Q: What does r2SCAN give for SrMg2Pd (space group Cmcm)?
A: The density of states within about 0.2 eV of the Fermi level is 0.581 states/eV per atom.